Simulation summary

Calculations on the aqueous cleavage of the Si-N bond of Si(NH2)2F-NHSiH3 (a cluster model of silicon nitride) by HF2⁻ (6 further explicit waters, etchant at 1 mol/L, associative path) with LC-ωPBE-D3(BJ)/SMD//B3LYP-D4 (remark: this method missed its lab check) yield a relative Gibbs energy of TS4 (Si-N bond breaking, 25 °C, separated reactants set to zero) of 20.6 kJ mol⁻¹ and a ΔG of the product complex vs. separated reactants (25 °C) of -60.3 kJ mol⁻¹.

With HSE06 ΔSCF on r²SCAN geometries, we obtain for an O atom (neighbours Zn at 1.91 Å (which has 4 O), Zn at 1.94 Å (4 O), In at 2.01 Å (5 O); 3.25 Å from the defect) at an O vacancy (charge +2; the missing O was bonded to 1 In, 1 Ga and 1 Zn; nearest metals Zn at 2.2 Å, In at 2.2 Å, Ga at 2.3 Å, Zn at 3.3 Å and In at 3.4 Å) in a-InGaZnO (In:Ga:Zn = 4:2:3) (remark: not checked against measurements; a learned potential made the glass; without the cell's charged background, about 0.2 eV higher per unit of positive charge) an O 1s core-level binding energy shift relative to the O average in the defect-free film of -1.03 eV.

With HISS, we obtain for a Si dangling bond (backed by three O) with added F near the interface of nitrided SiO2 on Si(001) (5.9 Å into the a-SiO2 from interface 1) (remark: one site in one model; shallow levels aren't counted; a lower structure may be missing) a q for all EF within the Si band gap of 0.00 e.

Calculations on missing O atom with N added, near the boundary of amorphous HfO2 on amorphous InGaZn4O7 (2.7 Å into the a-InGaZn4O7 from interface 1) with TASK (remark: one site in one model; the glass itself may hold the carrier; includes a wider rearrangement of the stack; the same calculation in HSE06 missed its lab check) yield a trap energy ET − EV for the +2/0 transition, with respect to the a-InGaZn4O7 valence band of 0.78 eV.

Calculations on an isolated neutral Zr–Pt atom pair (lowest electronic state found, unrestricted calculation) with scalar-relativistic r²SCAN yield a ⟨S²⟩ value at R = 1.4 Å of 2.00, a ⟨S²⟩ value at R = 1.5 Å of 2.00, a ⟨S²⟩ value at R = 1.6 Å of 2.01, a ⟨S²⟩ value at R = 1.8 Å of 2.01 and a ⟨S²⟩ value at R = 2 Å of 2.01.

With r²SCAN+rVV10//PBE0-D3(BJ), we obtain for the gas-phase reaction SiI2(CH3)2 → SiI2CH2 + CH4 (remark: not checked against measurements) a reaction enthalpy at 298 K of 235.3 kJ mol⁻¹.

Calculations on the gas-phase reaction SiHCl3 → SiCl3 + H with ωB97M-V//PBE0-D3(BJ) in PySCF yield a bond dissociation energy at 298 K (as an enthalpy) of 388.1 kJ mol⁻¹.

Calculations on the Al adatom on Al-terminated D022 Al3Ti(103) (ideal cut, lowest-energy termination) with PBEsol (remark: not checked against measurements; this ideal face wouldn't be stable in equilibrium) yield a 300 °C effective formation energy referred to the bulk crystal at stoichiometry of -0.12 eV.

With r²SCAN+rVV10, we obtain for one He atom in amorphous phase of InGaZnO4 (TS geometry, bottleneck site of one supercell, within a ring formed by 2 Ga, 2 Zn and 4 O atoms, centred 1.26 Å from the closest atom of the undistorted network, shortest contact He···O = 2.07 Å) (remark: a learned potential made the glass; bonds of the glass change; the energy may include a settling of the glass) a Bader effective charge of helium of -0.04 e, a maximum atomic displacement of the glass of 1.74 Å and a strain energy E_strain of the host glass of 0.83 eV.

With ωB97M-V//r²SCAN+rVV10, we obtain for the reaction Si-H* + Hf(NEtMe)4 → Si-Hf(NEtMe)3* + HNEtMe (ligand exchange on a hydrogen-ended surface) on Si(100)-(2×1), with one H on each dimer atom (1.18 nm² cell) (remark: not checked against measurements) an adsorption energy of the reactant before it reacts (negative values mean binding) of -0.99 eV, a reaction energy ΔE, separated reactants → separated products of -0.06 eV, a reaction energy for the lowest-energy site found, between separated reactants and separated products of -0.36 eV, a reaction energy from separated reactants to adsorbed products, before desorption of -0.53 eV and a ΔE_des of the gaseous product of 0.47 eV.

With ωB97M-V//ωB97X-D3(BJ), we obtain for the gas-phase dissociative ionization e⁻ + HfCpBr2 → HfBr2 + Cp⁺ + 2 e⁻ (remark: not checked against measurements; spin-contaminated) a thermodynamic energy threshold E_thr at 0 K of 12.92 eV.

Calculations on HfSb2 (hafnium diantimonide) (P4/nmm, No. 129) (crystal structure from r2SCAN) with PBEsol + Boltzmann transport with a constant relaxation time (remark: the same calculation in r2SCAN missed its lab check on Hall coefficients for a constant mean free path; may not be converged; so anisotropic that a polycrystal's value can lie far from the mean) yield an ordinary Hall coefficient for B ∥ a and ωcτ ≪ 1 at 295 K (RH < 0 for electrons) of 0.820 ×10⁻¹⁰ m³/C, a RH (ordinary, B → 0, B ∥ c, T = 295 K, negative if electron-like) of -0.150 ×10⁻¹⁰ m³/C and an ordinary RH at 295 K (low-field limit, directional average, negative if electron-like) of 0.496 ×10⁻¹⁰ m³/C.

With harmonic transition-state theory on RPBE//rev-vdW-DF2, we obtain for the loss of one ligand from Al(CH3CH(CH2)CH3)3* to form Al(CH3CH(CH2)CH3)2* and CH3CH(CH2)CH3* on aluminum/scandium-terminated Al3Sc(111) a log10 kb (s⁻¹ per site, unit coverages) at 300 °C of 4.2 and a log10 γ at 300 °C, γ = reaction probability per gas-surface collision of -13.6.

Calculations on the reaction [C4H9O3P]H* + Hf(NMe2)4 → [C4H9O3P]Hf(NMe2)3* + HNMe2 (Hf(NMe2)4 = tetrakis(dimethylamido)hafnium) at a full inhibitor layer of butylphosphonic acid (bound by BuPO3H2 + OH* → PC4H10O3* + H2O; 3.3 per nm²), less one molecule per cell, on a-HfO2 (6.7 OH/nm²) (1.19 nm² slab cell, gas phase at 10 Pa) with transition-state theory on HSE06-D3(BJ)//r²SCAN+rVV10 (remark: not checked against measurements; from a constrained structure, not a true saddle; one patch of a glass that a learned potential made; the top may be a constrained point on the way into the layer; the true top may be higher; with estimated vibrations) yield a log10 of the net turnover frequency in s⁻¹ at 150 °C, neglecting competing reactions of -0.3, a log10 of the net turnover frequency in s⁻¹ at 250 °C, neglecting competing reactions of -1.5 and a log10 of the net turnover frequency in s⁻¹ at 350 °C, neglecting competing reactions of -2.4.

With PBE0-D3(BJ)//ωB97X-D3(BJ), we obtain for the gas-phase dissociative electron attachment e⁻ + SnCpCl3 → SnCl3⁻ + Cp (remark: not checked against measurements) a thermodynamic energy threshold E_thr at 0 K of -1.86 eV.

With PBE0-D3(BJ)/SMD//B3LYP-D4 with 12 explicit outer waters, we obtain for the equilibrium in water between reactants [VOF3(OH)(H2O)]⁻ + HF and products [VOF4(H2O)]⁻ + H2O (remark: not checked against measurements, and ωB97M-V/SMD's mean absolute error on binding constants is 1.8 log units) a log Keq at 25 °C of 3.5.

Calculations on the reaction Ru(tmm)(CO)3 → Ru(tmm)(CO)2* + CO (Ru(tmm)(CO)3 = tricarbonyl(trimethylenemethane)ruthenium) at a full inhibitor layer of (dimethylamino)trimethylsilane (bound by SiMe3(NMe2) + H* → SiC3H9* + C2H7N; 2.8 per nm²) on OH-covered Cu2O(100) (5.6 bridging OH per nm²), a model for native Cu oxide (1.43 nm² supercell) with optB88-vdW//r²SCAN+rVV10 (remark: not checked against measurements; from a constrained structure, not a true saddle) yield a ΔETS (vs. separated reactants) of 3.43 eV, an Ea from the adsorbed state of 3.88 eV and a ΔE‡ shift of the TS level by the inhibitor (inhibited − uninhibited, best site on each) of 2.77 eV.

With r²SCAN+rVV10, we obtain for GaN (wurtzite), Li content 12.5% and Ti content 25% of cation sites (fully relaxed Ga30Ti12Li6N48 supercell, one special quasi-random structure) (remark: not checked against measurements) a clamped static relative permittivity perpendicular to the c axis of 11.43 and a static k value along c at fixed strain of 16.18.

Calculations on B-substituted wurtzite Al0.75Sc0.25N (8.33% cation-site substitution) ((0001) film, +2% biaxial strain, Al32Sc12B4N48 SQS cell, homogeneous polarization switching via the h-BN-like structure) with HSE06 on r²SCAN+rVV10 geometries yield a calculated band gap (at the transition state) of 2.9 eV.

With r²SCAN+rVV10, we obtain for monoclinic P21/c Hf0.5Zr0.5O2 with 6.25% cation-site La doping and 1.56% of O sites vacant for charge compensation (in-plane lattice fixed to the polar phase's (111) plane at +1% biaxial strain, most stable orientation of this phase, one Hf15Zr15La2O63 special quasirandom structure) (remark: not checked against measurements) a calculated band gap (counting any defect levels) of 4.0 eV.

With PBEsol, we obtain for wurtzite Al0.83Sc0.17N with Lu on 2.08% of the cation sites (stress-free, one quasi-random Al39Sc8LuN48 cell) an open-circuit LA velocity along c, vL^D of 9.16 km/s.

With TASK, we obtain for Mg replacing Ga near the amorphous SiO2/amorphous InGaZnO4 interface (structural model 2) (3.9 Å into the a-InGaZnO4 from interface 1) (remark: one site in one model; shallow levels aren't counted) an equilibrium trap charge state with EF at Ev of a-InGaZnO4 of 1 e and a defect charge state with the Fermi level at the conduction band edge of amorphous InGaZnO4 of -1 e.

Calculations on the aqueous cleavage of the B-O bond of [B(OH)F2-OSiH3]⁻ (a cluster model of borosilicate glass) by acid hydrolysis with H3O⁺ (3 further explicit waters, etchant at 1 mol/L, an alternative to the lowest path found, direct path with no adduct) with DLPNO-CCSD(T)/CBS//B3LYP-D4 plus ωB97M-V/SMD solvation (remark: this method missed its lab check) yield a Δ‡G at 25 °C (greatest increase from the reactants or any preceding local minimum) of 59.8 kJ mol⁻¹.

With r²SCAN+rVV10, we obtain for the reaction Si-O + H2O → Si-OH + H-O of one molecule with one Si-O bond in amorphous SiO2 of low density (at one 1.63 Å bond picked for a low transition state and for a low product, with the attacked Si bonded to 4 O, and the leaving O to 2 Si at an angle of 160° to the bond, with the molecule beside it, before it reacts) (remark: the glass is a bond-switching model) a Si–O distance (attacked atom to leaving atom) of 1.66 Å, a Si···O separation of the attacked centre and the guest molecule's O of 2.16 Å, a separation between the incoming molecule's O and the transferred H of 0.97 Å and a distance between the leaving O and the transferred H of 3.40 Å.